Compound; Theory; Remark; Result
tetragonal Rb2HgO2(001)/cubic Ge(110) heterostructure, lattice match 4; r2SCAN+rVV10 with HSE06 band edges; -; "valence band lineup (Rb2HgO2 measured from Ge) -0.864 eV; conduction band lineup (Rb2HgO2 measured from Ge) 1.86 eV"
Fm-3m BaF2(111) on Fm-3m PbF2(111); r2SCAN+rVV10 with HSE06 band edges; -; "valence band lineup (BaF2 measured from PbF2) -2.18 eV; conduction band lineup (BaF2 measured from PbF2) 1.22 eV"
cubic KCl(100)/hexagonal BN(0001) heterostructure; r2SCAN+rVV10 with HSE06 band edges; -; "valence band lineup (KCl measured from BN) -0.360 eV; conduction band lineup (KCl measured from BN) 0.717 eV"
orthorhombic PtGeSe(010)/orthorhombic BaCeO3(010) heterostructure; r2SCAN+rVV10 with HSE06 band edges; -; "valence band lineup (PtGeSe measured from BaCeO3) 0.358 eV; conduction band lineup (PtGeSe measured from BaCeO3) -2.64 eV"
cubic KCl(100)/B1 LiH(100) heterostructure, lattice match 2; r2SCAN+rVV10 with HSE06 band edges; -; "valence band lineup (KCl measured from LiH) -2.53 eV; conduction band lineup (KCl measured from LiH) 0.101 eV"
cubic SrF2(111)/zircon-type YVO4(100) heterostructure; r2SCAN+rVV10 with HSE06 band edges; -; "valence band lineup (SrF2 measured from YVO4) -1.14 eV; conduction band lineup (SrF2 measured from YVO4) 3.47 eV"
tetragonal SrMoO4(101)/tetragonal Bi2O2Se(112) heterostructure; r2SCAN+rVV10 with HSE06 band edges; -; "valence band lineup (SrMoO4 measured from Bi2O2Se) -2.42 eV; conduction band lineup (SrMoO4 measured from Bi2O2Se) 1.82 eV"
R-3m B6As(10-11) on F-43m SiC(110); r2SCAN+rVV10 with HSE06 band edges; -; "valence band lineup (B6As measured from SiC) -0.0864 eV; conduction band lineup (B6As measured from SiC) 1.08 eV"
Fm-3m Ar(100) on Fd-3m C(100); r2SCAN+rVV10 with HSE06 band edges; -; "valence band lineup (Ar measured from C) -4.86 eV; conduction band lineup (Ar measured from C) 0.249 eV"
Pnma Ca2SiO4(100) on Pnna GeAsSe(001); r2SCAN+rVV10 with HSE06 band edges; -; "valence band lineup (Ca2SiO4 measured from GeAsSe) -0.134 eV; conduction band lineup (Ca2SiO4 measured from GeAsSe) 3.52 eV"
trigonal Nd2O2Se(0001)/trigonal HfS2(0001) heterostructure; r2SCAN+rVV10 with HSE06 band edges; 4f levels left out; "valence band lineup (Nd2O2Se measured from HfS2) 1.67 eV; conduction band lineup (Nd2O2Se measured from HfS2) 2.80 eV"
R-3c InF3(10-14) on P43212 ZnP2(001); r2SCAN+rVV10 with HSE06 band edges; -; "valence band lineup (InF3 measured from ZnP2) -4.51 eV; conduction band lineup (InF3 measured from ZnP2) -0.198 eV"
SiO2(100) [P4_12_12]/t-HfO2(100) heterostructure, lattice match 2; r2SCAN+rVV10 with HSE06 band edges; -; "valence band lineup (SiO2 measured from HfO2) 0.0534 eV; conduction band lineup (SiO2 measured from HfO2) 1.30 eV"
cubic CuBr(110)/cubic SiGe(110) heterostructure; r2SCAN+rVV10 with HSE06 band edges; -; "valence band lineup (CuBr measured from SiGe) -0.801 eV; conduction band lineup (CuBr measured from SiGe) 0.378 eV"
orthorhombic CaTiO3(100)/tetragonal Ga2AsP(112) [zincblende (110)] heterostructure, lattice match 3; r2SCAN+rVV10 with HSE06 band edges; -; "valence band lineup (CaTiO3 measured from Ga2AsP) -3.67 eV; conduction band lineup (CaTiO3 measured from Ga2AsP) -1.50 eV"
cubic PbS(110)/hexagonal Ba4Ta2O9(10-10) heterostructure; r2SCAN+rVV10 with HSE06 band edges; -; "valence band lineup (PbS measured from Ba4Ta2O9) 2.22 eV; conduction band lineup (PbS measured from Ba4Ta2O9) -2.93 eV"